Computed values

1. AgAl3As2Te2 (space group P-4m2), point defect S_Te, 1 out of 8: PBEsol theoretical widest band gap in the vicinity of the Fermi level 0.669 eV, theoretical E_LUMO − E_HOMO 0.669 eV
2. BaMgSiS4 (space group P2_1/m): r²SCAN cell parameter a 6.070 angstrom, b-axis lattice constant 6.829 angstrom, c-axis lattice parameter 8.381 angstrom
3. potassium hexafluoroiridate(V) (space group R-3m), (11-20) slab, 7.6 Å thick film: HSE06 total magnetic moment per atom 0.25 Bohr magnetons per atom
4. FeCo2Ni2 (space group R3m), (11-20) surface, 3.7 Å film: LDA (remark: doubtful) electron spin polarization in an energy window around E_F -78.04 %
5. CuAlSeTe(010) surface (space group Cc), 4.1 Å thick film: r²SCAN surface energy per unit area 0.34 J/m²
6. Zn4O3S (space group I-42m), point defect Se_S, 1 out of 4: HSE06 theoretical widest band gap in the vicinity of the Fermi level 2.149 eV, theoretical E_LUMO − E_HOMO 2.149 eV
7. VMn3Te8 (space group R-3m): r2SCAN+rVV10 formation energy -0.43 eV atom⁻¹
8. lithium orthoniobate(100) surface (space group I4/mmm), 10.2 Å thick film: r²SCAN surface energy per unit area 0.64 J/m²
9. MgHgSe2 (space group P21/m), neutral H interstitial, 32-atom cell: HSE06 theoretical widest band gap in the vicinity of the Fermi level 0.986 eV, theoretical E_LUMO − E_HOMO 0.000 eV
10. KPrO2(11-20) surface (space group R-3m), 3.6 Å thick film: r²SCAN electron affinity 1.04 eV
11. Ga4NPAs2 (space group Amm2), point defect V_As^{0}, 32-atom cell, μ_i = μ_i(pure element): PBEsol energy of formation 1.70 eV
12. HfTaNbC3 (space group P3m1), point defect O_i^{0}, 48-atom cell, μ_i = μ_i(pure element): r²SCAN (remark: doubtful) energy of formation 0.58 eV
13. MgLa2HfO6 (space group P2_1/c), point defect S_O (site 1 of 3), 1 out of 24: MACE-MPA-0 (machine-learned potential) substitution energy 4.05 eV
14. Hf3Cr2N5(001) surface (space group I4/mmm), 10.9 Å thick film: r²SCAN average nearest-neighbor distance ⟨d_NN⟩ 2.116 angstrom, film thickness t from the outermost nuclear positions 8.721 angstrom, minimum interatomic distance 2.025 angstrom
15. CsInBr3 (space group Fm-3m): r²SCAN volume 38.3 Å³ per atom
16. La6Sn3O2(101) surface (space group I4/mmm), 9.5 Å thick film: r2SCAN+D3(BJ) surface energy per unit area 0.96 J/m²
17. Ag12CuIn3 (space group P4/mmm), point defect In_i^{0}, 32-atom cell, μ_i = μ_i(pure element): HSE06 (remark: doubtful: it includes the strain energy of another functional's geometry) energy of formation 3.40 eV
18. YBiO2I2, Br substituting for I (next to 1 Bi, 4 I, 4 O and 4 Y) in a sheet, 1 in 8: PBEsol substitution energy -0.47 eV
19. Cd2SeTe(100) surface (space group P4/nmm), 4.2 Å thick film: r²SCAN electron affinity 3.99 eV
20. BaYCu2Ge2 (space group P-3m1), point defect Cu_Ge^{0}, 24-atom cell, μ_i = μ_i(pure element): r²SCAN energy of formation 1.56 eV
21. La2Ni9Si (space group Cmmm): rev-vdW-DF2 average DOS within approximately ±0.4 eV of the Fermi level 0.912 states/eV per atom
22. Nb4SbSe8 (space group F-43m): PET-MAD-S 1.6 (machine-learned potential) formation energy -0.82 eV atom⁻¹
23. EuAu2Ge2(100) surface (space group I4/mmm), 4.4 Å thick film: HSE06 WF 4.19 eV
24. YbNi4As2(001) surface (space group P4_2/mnm), 3.7 Å thick film: HSE06 WF 4.31 eV